According to PW6B95-D3(BJ)//ωB97X-D3(BJ), the reactant complex of the gas-phase ligand exchange Ni(CH2CHCH2)Cp + Ga(CH3)3 → Ni(CH3)Cp + Ga(CH2CHCH2)(CH3)2 (S = 0) (remark: not checked against measurements) has a ΔH_298 with respect to the isolated reactants of -28.6 kJ/mol.
According to PW6B95-D3(BJ)//ωB97X-D3(BJ), the RuCl(CO)₃···SiCl₄ product complex formed by gas-phase abstraction from RuCl₂(CO)₃ by SiCl₃ (spin-1/2 state) (remark: not checked against measurements) has a ΔH_298 with respect to the isolated reactants of -187.9 kJ/mol.
According to PW6B95-D3(BJ)//ωB97X-D3(BJ), the reactant complex of the gas-phase protolysis WO(OH)F3 + H2O → WO(OH)2F2 + HF (singlet) (remark: not checked against measurements) has a ΔH_298 with respect to the isolated reactants of -71.0 kJ/mol.
According to ωB97M-V//ωB97X-D3(BJ), the post-reaction complex of the gas-phase ligand exchange InCl₃ + Al(N(CH₃)₂)3 → In(N(CH₃)₂)Cl₂ + Al(N(CH₃)₂)2Cl (S = 0) (remark: not checked against measurements) has a ΔH_298 with respect to the isolated reactants of -245.6 kJ/mol.